Computed values

## amorphous InGaZnO4, Zn atom (bonded to 4 O; 2.95 Å from the defect) at interstitial H (charge -1; as a hydroxyl; nearest metals Zn at 2.4 Å, Zn at 2.5 Å, In at 2.6 Å, Zn at 3.0 Å and Ga at 3.4 Å)
DFT-r2SCAN results
remark: such values missed their lab check; a learned potential made the glass; metals trap two of the electrons, and in HSE06 such forms are almost never as stable as charge +1
electric quadrupole interaction constant C_Q(⁶⁷Zn): 32.0 MHz
electric-field-gradient (EFG) asymmetry η: 0.70